Calculated properties

Ta4Pt4Al3In [P-43m, no. 215]; PET-OMat-S (machine-learned potential); polycrystalline shear modulus in the Voigt-Reuss-Hill approximation: 70.73 GPa; VRH-averaged elastic modulus E: 186.2 GPa; largest normal-mode wavenumber at the simulation cell's Brillouin-zone center: 313.7 cm-1; energy relative to the composition-weighted average of TaPtAl and TaPtIn in their F-43m forms: 7.058 meV/atom; Poisson's ratio (Voigt–Reuss–Hill average): 0.316; longitudinal wave velocity of the polycrystalline aggregate: 4.619 km/s
CaMgLa2 [P4mm, no. 99]; MACE-MPA-0 (machine-learned potential); polycrystalline shear modulus in the Voigt-Reuss-Hill approximation: 17.96 GPa; VRH-averaged elastic modulus E: 43.54 GPa; stiffness matrix element C11: 48.17 GPa; stiffness matrix element C12: 9.05 GPa; stiffness matrix element C13: 19.63 GPa; stiffness matrix element C33: 34.35 GPa
Ir4Pt4Cu5Ni [P1, no. 1]; PET-OMat-S (machine-learned potential); polycrystalline shear modulus in the Voigt-Reuss-Hill approximation: 82.00 GPa; VRH-averaged elastic modulus E: 218.0 GPa; largest normal-mode wavenumber at the simulation cell's Brillouin-zone center: 230.0 cm-1; energy relative to the composition-weighted average of Ir2Pt2Cu3 and Ir2Pt2Ni3 in their C2/m forms: -0.260 meV/atom; Poisson's ratio (Voigt–Reuss–Hill average): 0.329; longitudinal wave velocity of the polycrystalline aggregate: 4.411 km/s
Ba2SrCaBi2 [P-4m2, no. 115]; PET-OMat-S (machine-learned potential); polycrystalline shear modulus in the Voigt-Reuss-Hill approximation: 12.40 GPa; VRH-averaged elastic modulus E: 31.25 GPa; energy relative to the composition-weighted average of BaCaBi and BaSrBi in their P4/nmm forms: 2.885 meV/atom; Poisson's ratio (Voigt–Reuss–Hill average): 0.260; longitudinal wave velocity of the polycrystalline aggregate: 2.658 km/s; isotropic aggregate VS: 1.514 km/s
Ba2UNiO6 [Fm-3m, no. 225]; HISS (remark: doubtful); polycrystalline shear modulus in the Voigt-Reuss-Hill approximation: 61.76 GPa; VRH-averaged elastic modulus E: 160.4 GPa; stiffness matrix element C11: 200.6 GPa; stiffness matrix element C12: 99.31 GPa; stiffness matrix element C44: 70.53 GPa; Poisson's ratio (Voigt–Reuss–Hill average): 0.299
Ba2MgAgAl4 [C2/m, no. 12]; PET-OMAD-S (machine-learned potential); polycrystalline shear modulus in the Voigt-Reuss-Hill approximation: 22.56 GPa; VRH-averaged elastic modulus E: 55.86 GPa; largest normal-mode wavenumber at the simulation cell's Brillouin-zone center: 310.8 cm-1; energy relative to the composition-weighted average of BaAgAl2 and BaMgAl2 in their R-3m forms: 5.506 meV/atom; Poisson's ratio (Voigt–Reuss–Hill average): 0.238; longitudinal wave velocity of the polycrystalline aggregate: 4.093 km/s
TiRu4SiGe2 [Pmmm]; DFT-r2SCAN; polycrystalline shear modulus in the Voigt-Reuss-Hill approximation: 95.58 GPa; VRH-averaged elastic modulus E: 254.0 GPa; energy relative to the composition-weighted average of TiRu4Si3 and TiRu4Ge3 in their Pmmm forms: 15.18 meV/atom; Poisson's ratio (Voigt–Reuss–Hill average): 0.329; longitudinal wave velocity of the polycrystalline aggregate: 6.231 km/s; isotropic aggregate VS: 3.147 km/s
Rb3TlLa2In2O8 [C2/m, no. 12]; MACE-MPA-0 (machine-learned potential); polycrystalline shear modulus in the Voigt-Reuss-Hill approximation: 30.58 GPa; VRH-averaged elastic modulus E: 80.03 GPa; largest normal-mode wavenumber at the simulation cell's Brillouin-zone center: 453.4 cm-1; Poisson's ratio (Voigt–Reuss–Hill average): 0.308; longitudinal wave velocity of the polycrystalline aggregate: 4.204 km/s; isotropic aggregate VS: 2.213 km/s